{"compound": "V_O near the interfaces of SiO2 on the two polar faces of 4H-SiC", "system": "2.5 Å into the amorphous SiO2 from interface 2, the C face, (000-1), of 4H-SiC against SiO2, at a site bonded to 2 Si", "method": "TASK", "remark": "one site in one model; a metastable level in HSE06; the same calculation in HSE06 missed its lab check", "Fermi level above the 4H-SiC VBM at which charge states +2 and +1 have equal formation energy [eV]": 0.53}